Calculated properties

optB88-vdW//rev-vdW-DF2 run on MoO2Cl2(ads) → MoOCl2(ads) + O(ads) on the Mo(321) surface (remark: the same calculation in rev-vdW-DF2 missed its lab check; it probably has a faster way to split) finished: activation barrier from the adsorbed reactant = 0.29 eV, energy of the transition state relative to the gas-phase reactant = -5.80 eV
transition-state theory on rev-vdW-DF2//r²SCAN+rVV10 run on OH-terminated amorphous SiO2 (4.1 OH nm⁻²), reaction O-H* + TiBr4 → O-TiBr3* + HBr, lateral cell area 1.45 nm², under 10 Pa of gas (remark: this method missed its lab check on sticking probabilities; a higher saddle may lie on the way; a lower path may exist; one patch of a glass that a learned potential made; the adsorbed and transition states count from slightly different forms of the surface; the slab has a lower form) finished: Arrhenius activation energy of the reaction from the adsorbed state (250 °C) = 0.39 eV, log10 of the rate constant of the reaction from the adsorbed state in s⁻¹ (250 °C) = 8.7
optB88-vdW//r²SCAN+rVV10 run on hydroxylated m-ZrO2(-111) with 4.5 bridging OH/nm², tricarbonyl(trimethylenemethane)ruthenium adsorbed, supercell area of 1.33 nm² (remark: not checked against measurements) finished: molecular adsorption energy (negative if bound) = -0.81 eV
ωB97M(2)//PBE0-D3(BJ) run on the gas-phase reaction CH3C(CH2)NH2 → CH3CCH + NH3 (remark: not checked against measurements) finished: reaction enthalpy at 298 K = 128.2 kJ/mol
r2SCAN run on peroxide defect formed by hole self-trapping (charge state +2) in amorphous In-Ga-Zn-O (In:Ga:Zn = 3:1:2), on atoms within a few Å of an O site at the top of the valence band, originally bonded to Ga at 1.86 Å, Zn at 1.98 Å, Zn at 2.16 Å, In at 2.21 Å, Fermi level at the conduction band minimum, against the perfect film (remark: a learned potential made the glass; not checked against measurements, and a related check on crystals missed; one site in one model; the holes would rather be in the valence band) finished: formation energy (charge +2) = 2.18 eV
PBEsol run on polar o-ZrO2 with 6.25% of the cations replaced by Sc and 1.56% of the O sites left vacant as compensation, (001) film with ε_xx = ε_yy = +1% in the film plane, one quasirandom Zr30Sc2O63 supercell, monodomain, index 1 for the long axis, index 3 for the polarization direction relative to fluorite (remark: not checked against measurements) finished: piezoelectric constant d33,f of a clamped film (along its normal) = -4.78 pm/V
rev-vdW-DF2 run on NiAl(110) slab with one Sb atom substituted at the Ni site 4.2 Å below its Al/Ni-terminated surface finished: height of Sb above the clean surface's top atoms = -3.98 Å, displacement of Sb from the lattice site = 0.18 Å, distance from Sb to the nearest Al = 2.66 Å, distance from Sb to the nearest Ni = 2.73 Å, Bader charge of Sb = -1.19 e, largest displacement of a host atom = 0.40 Å
r²SCAN-D4/SMD//B3LYP-D4 run on aqueous cleavage of the Ge-H bond of GeH(GeH3)2-H (a cluster model of germanium) by water (helped by F⁻), extra explicit H2O: 3, etchant: 1 mol/L, pathway: direct, no adduct (remark: this method missed its lab check; ωB97M-V's barriers for Ge and SiGe are far above those from measured etch rates) finished: Gibbs energy barrier at 25 °C (largest rise from the reactants or any minimum reached first) = 144.6 kJ/mol, log10 of the Eyring rate per bond in s⁻¹ (25 °C, 1 mol/L of etchant) = -12.5
HSE06-D3(BJ)//r²SCAN+rVV10 run on OH-terminated amorphous TiO2 (4.1 OH nm⁻²), reaction O-H* + Hf(NO3)4 → O-Hf(NO3)3* + HNO3, supercell area of 1.46 nm² (remark: not checked against measurements; one patch of a glass that a learned potential made) finished: reaction energy (from the separated reactants to the adsorbed products) = -1.06 eV, reaction energy (from the separated reactants to the separated products) = -0.27 eV, desorption energy of the gaseous product = 0.78 eV
HSE06 on r²SCAN geometries run on amorphous In-Ga-Zn-O (In:Ga:Zn = 2:1:3), Zn atom (bonded to 4 O; to 5 O without the defect; 2.44 Å from the defect) at an O vacancy holding two H (charge +2; as one H on metal and a hydroxyl; the missing O was bonded to 1 In and 2 Zn; nearest metals Zn at 1.9 Å, In at 2.2 Å, Zn at 2.4 Å, In at 3.1 Å and Zn at 3.6 Å) (remark: such values missed their lab check; a learned potential made the glass) finished: quadrupole coupling C_Q of ⁶⁷Zn = 51.8 MHz
transition-state theory on HSE06-D3(BJ)//r²SCAN+rVV10 run on aminated m-HfO2(001) with 3.8 bridging NH2/nm² and 3.8 bridging OH/nm², reaction SiMe3(NMe2) → SiMe3* + NMe2* (SiMe3(NMe2) = (dimethylamino)trimethylsilane), lateral cell area 1.06 nm², under 10 Pa of gas (remark: r2SCAN+rVV10 missed its lab check on sticking probabilities; the product can fall back, so it assumes a further step that takes 1 s; the slab has a lower form; with estimated vibrations) finished: log10 of the net rate per site in s⁻¹, ignoring competing reactions (150 °C) = -15.4, log10 of the net rate per site in s⁻¹, ignoring competing reactions (250 °C) = -15.4, log10 of the net rate per site in s⁻¹, ignoring competing reactions (350 °C) = -15.4, log10 of the net rate per site in s⁻¹, ignoring competing reactions (450 °C) = -15.4
DD-PBE0 on HSE06 geometries run on zinc-blende silicon carbide, C self-interstitial (C_{i}), 3C, q = 0, S = 1, approx. D_2d finished: net spin on all the C atoms = 1.65 electrons, net spin on all the Si atoms = 0.35 electrons
r2SCAN run on diamond-cubic germanium, interstitial Ni (Ni_{i}), charge-neutral finished: distance from Ni to Ge (the 6 nearest Ge) = 2.41 Å
scalar-relativistic MP2 run on an isolated pair of neutral F and Ne atoms, lowest electronic state found, head-on collision, by centre-of-mass energy (remark: not checked against measurements) finished: distance of closest approach (at 1 eV) = 1.695 Å, distance of closest approach (at 3 eV) = 1.456 Å, distance of closest approach (at 10 eV) = 1.194 Å, distance of closest approach (at 30 eV) = 0.901 Å, distance of closest approach (at 100 eV) = 0.645 Å, distance of closest approach (at 300 eV) = 0.4659 Å
PBEsol run on perovskite-structured CdHfO3, SG R3c, σ_ij = 0, pseudocubic a ≤ b ≤ c (remark: not checked against measurements) finished: mean polar displacement of Hf along a = 0.083 Å, mean polar displacement of Hf along b = 0.083 Å, mean polar displacement of Hf along c = 0.083 Å, ionic polarization from formal charges = 39.4 μC/cm²
LAK on r²SCAN geometries run on amorphous InGaZnO4 of low density (5.53 g/cm³), O atom (bonded to 3 In and 1 Ga; 3.08 Å from the defect) at interstitial H (charge -1; as a hydroxyl; nearest metals Zn at 2.4 Å, Zn at 2.4 Å, Ga at 2.5 Å, In at 2.9 Å and Ga at 2.9 Å) (remark: such values missed their lab check; a learned potential made the glass; metals trap two of the electrons, and in HSE06 such forms are almost never as stable as charge +1; includes a lasting rearrangement of the glass) finished: quadrupole coupling C_Q of ¹⁷O = -2.05 MHz
r²SCAN+rVV10 run on 1T-hafnium disulfide, Zr atom occupying a Hf lattice site (ZrHf) finished: Bader charge of the Zr atom (defect charge 0) = 2.20 e
ωB97M-V/SMD//B3LYP-D4 run on Si-H cleavage by OH⁻(aq) in Si(OH)F2-H, microsolvated by 3 extra waters, 1 mol/L etchant, associative route (remark: this method missed its lab check; the change with temperature is unreliable) finished: Gibbs energy barrier at 80 °C (largest rise from the reactants or any minimum reached first) = 73.6 kJ/mol, log10 of the Eyring rate per bond in s⁻¹ (80 °C, 1 mol/L of etchant) = 2.0
ωB97X-D3(BJ) run on gaseous LuI3⁺, doublet, cation of: lutetium triiodide finished: zero-point energy = 0.047 eV
r2SCAN run on orthorhombic titanium disilicide (No. 70), free-standing (001) slab, 1.07 nm thick,, a < b < c setting, 5 atomic layers thick, ordered H adlayer of 5.1 atoms/nm² on the top surface, T = 300 K, transport along [1-10], projected onto atomic spheres finished: share of the ballistic conductance (on the adsorbed H) = 0.4 %, share of the ballistic conductance (layer 1 from the top, Ti/Si) = 21.0 %, share of the ballistic conductance (layer 2 from the top, Ti/Si) = 16.8 %, share of the ballistic conductance (layer 3 from the top, Ti/Si) = 17.3 %, share of the ballistic conductance (layer 4 from the top, Ti/Si) = 15.8 %, share of the ballistic conductance (layer 5 from the top, Ti/Si) = 28.8 %
PBEsol ΔSCF on r²SCAN+rVV10 geometries run on Si(100)-(2×1), with one H on each dimer atom, surface Si atom (bonded to 2 Si, and to 2 F of the adsorbate; 1.1 Å above the adsorbate-free surface's top heavy atom) beside reacted SF4 (split into F2S (on Si) and 2 × F (on Si)), coverage 0.85 per nm² (remark: its lab check passed, but had no case like this; other products may be lower) finished: core-level Si 2p3/2 binding energy (from the vacuum level of the adsorbate-free surface, calibrated to one measured line) = 106.06 eV, core-level Si 2p3/2 binding-energy shift (relative to the substrate's own line) = 2.07 eV
scalar-relativistic Hartree-Fock run on an isolated pair of neutral N and Ba atoms, lowest electronic state found, relative to the separate atoms (remark: not checked against measurements) finished: interaction energy (1.1 Å apart) = 42.87 eV, interaction energy (1.2 Å apart) = 25.88 eV, interaction energy (1.3 Å apart) = 15.56 eV, interaction energy (1.4 Å apart) = 9.405 eV, interaction energy (1.5 Å apart) = 5.747 eV, interaction energy (1.6 Å apart) = 3.531 eV
HISS run on interstitial O2 molecule in amorphous In-Ga-Zn oxide (In:Ga:Zn = 4:1:1), at a site next to a void, relaxing in charge state 0 to triplet O2 with one O–In bond of 2.49 Å and the other O not bonded to any metal (remark: a learned potential made the glass; not checked against measurements, and a related check on crystals missed; one site in one model; includes a lasting rearrangement of the glass) finished: transition level below conduction band (0/-1) = 1.12 eV, transition level below conduction band (-1/-2) = 1.23 eV
TASK run on oxygen vacancy near the a-HfO2/a-InGaZnO4 interface, at a depth of 6.5 Å in amorphous InGaZnO4 from interface 2, with 1 Ga, 1 In and 1 Zn nearest neighbors (remark: one site in one model; a nearby site is lower; a lower state of another sort isn't counted; a lower structure may be missing; the same calculation in HSE06 missed its lab check) finished: effective correlation energy U (charge +1) = -0.81 eV
ωB97M-V/SMD//B3LYP-D4 run on Ge-Ge bond oxidation by aqueous Cl2 in wet etching of germanium (modeled as a Ge(GeH3)(OH)2-GeH3 cluster), +3 explicit H2O, 1 M etchant, 1-step oxidation (remark: this method missed its lab check; ωB97M-V's barriers for Ge and SiGe are far above those from measured etch rates) finished: Gibbs energy barrier at 25 °C (largest rise from the reactants or any minimum reached first) = 86.0 kJ/mol, log10 of the Eyring rate per bond in s⁻¹ (25 °C, 1 mol/L of etchant) = -2.3, log10 of the second-order Eyring rate constant per bond in L mol⁻¹ s⁻¹ (25 °C, dilute limit) = -2.3
transition-state theory on r²SCAN+rVV10 run on clean 2×1 Ge(001) with all top-layer sites occupied by silicon, reaction SiH3CH3(g) → SiH2CH3* + H* (dissociative adsorption) at the two atoms of one dimer (bare Si and bare Si), surface supercell of 2.56 nm² (remark: this method missed its lab check on barriers) finished: log10 of the rate of crossing the barrier in s⁻¹ (from the gas at 1 Torr, per free site, 300 °C) = 4.1, log10 of the rate of crossing the barrier in s⁻¹ (from the gas at 1 Torr, per free site, 400 °C) = 3.8, log10 of the rate of crossing the barrier in s⁻¹ (from the gas at 1 Torr, per free site, 500 °C) = 3.6, log10 of the rate constant of crossing the barrier in s⁻¹ (from the adsorbed state, 300 °C) = 10.1, log10 of the rate constant of crossing the barrier in s⁻¹ (from the adsorbed state, 400 °C) = 10.4, log10 of the rate constant of crossing the barrier in s⁻¹ (from the adsorbed state, 500 °C) = 10.7
scalar-relativistic r²SCAN run on isolated neutral Y–Rh atom pair, lowest state found, classical two-body scattering using the repulsive portion of V(R), COM collision energy (remark: not checked against measurements) finished: momentum-transfer cross section (at 100 eV) = 4.45 Å², momentum-transfer cross section (at 300 eV) = 2.99 Å², momentum-transfer cross section (at 1000 eV) = 1.74 Å², momentum-transfer cross section (at 3000 eV) = 0.915 Å²
rev-vdW-DF2 run on SiCl2CH3 adsorbed on Si-terminated IrSi(011) (axes b < a < c) finished: shortest bond from adsorbate Si to surface Ir = 2.28 Å, shortest bond from adsorbate Cl to surface Si = 2.47 Å, C-H bond length within the adsorbate = 1.10 Å, C-Si bond length within the adsorbate = 1.86 Å, longest Si-Cl bond length within the adsorbate = 2.25 Å
r²SCAN ΔSCF on r²SCAN+rVV10 geometries run on Ru(0001) with one fcc-bound H atom per top-layer Ru atom, O atom (bonded to 3 Ru of the surface) of adsorbed atomic O, surface coverage 0.99 nm⁻² (remark: not checked against measurements; at best metastable, as a reacted form is lower; a bond of the surface opens) finished: core-level O 1s binding-energy shift (relative to O bonded to 2 H in gaseous H2O, after adding the adsorbate-free surface's work function) = -4.93 eV, initial-state part of the O 1s shift (relative to O bonded to 2 H in gaseous H2O, after adding the adsorbate-free surface's work function) = 1.66 eV, final-state (screening) part of the O 1s shift (relative to O bonded to 2 H in gaseous H2O, after adding the adsorbate-free surface's work function) = -6.59 eV
CCSD(T)//ωB97X-D3(BJ) run on gas-phase dissociation Al(dmae) → Al + dmae, dmae: 2-dimethylaminoethoxo (remark: not checked against measurements) finished: bond dissociation energy at 0 K = 5.39 eV
HSE06 on r²SCAN+rVV10 geometries run on wurtzite AlN with Zn on 16.7% of the cation sites and Ta on 8.33% of the cation sites, stress-free, one quasi-random Al36Zn8Ta4N48 cell, lowest unconstrained path found for polarization reversal in 48 formula units finished: calculated band gap (at the transition state) = 2.85 eV
a collision-limit estimate on r²SCAN-D4//PBE0-D3(BJ) run on gas-phase reaction SiMe3(SiH3) → SiMe3 + SiH3 (remark: not checked against measurements) finished: log10 of an upper bound on the high-pressure rate constant in s⁻¹ (200 °C) = -15.0, log10 of an upper bound on the high-pressure rate constant in s⁻¹ (300 °C) = -9.2, log10 of an upper bound on the high-pressure rate constant in s⁻¹ (400 °C) = -5.1